Simulation summary

formula & case & functional & remark & peak cross-section of the O K-edge absorption (1st of 2 peaks) [Mb] & peak cross-section of the O K-edge absorption (2nd of 2 peaks) [Mb] \\
\hline
a-InGaZnO4 (cooling rate 270 K/ps) & O atom (of a hydroxyl; neighbours In at 2.15 Å (which has 5 O), In at 2.18 Å (6 O), In at 2.43 Å (7 O); H at 0.978 Å; 0.98 Å from the defect) at interstitial H (charge +1; as a hydroxyl; nearest metals In at 2.6 Å, In at 2.7 Å, In at 2.8 Å, Ga at 2.8 Å and Zn at 2.9 Å), 1 eV broadening, energy scale calibrated to ZnO's measured peak & r2SCAN with a full core hole & not checked against measurements; a learned potential made the glass; includes a lasting rearrangement of the glass & 1.23 & 0.90 \\